Q: What does r2SCAN+rVV10 give for trigonal Ca2BaI6 [P-31m] (at 1 GPa)?
A: The volume is 41.7 Å3/atom.

Task: estimate the DFT (r2SCAN) result for monoclinic Mn2Ag2AsS6 [C2/c] (remark: doubtful).
Answer: E_f -0.46 eV atom⁻¹

Q: What does SevenNet-0 (machine-learned potential) give for orthorhombic NbCo6Ti5 [Cmmm] (at 8 GPa)?
A: The volume is 12.9 Å3/atom.

Task: estimate the DFT (LDA) result for tetragonal Ta4Pt5 [I4/mmm].
Answer: N(E) within ~0.2 eV of E_F 0.958 states/eV per atom

Task: estimate the PET-OMAD-S (machine-learned potential) result for Sr3Ga2As4 [C2/m].
Answer: bulk modulus 37 GPa

Task: estimate the optPBE-vdW result for ScGe2InTe5 [P3m1].
Answer: E_f -0.44 eV atom⁻¹

Task: estimate the DFT (r2SCAN) result for monoclinic CuAg2O [C2/m].
Answer: volume 13.7 Å3/atom

Task: estimate the hybrid DFT (HSE06) result for trigonal W2Se3Te [P3m1].
Answer: calculated VBM–CBM gap 1.29 eV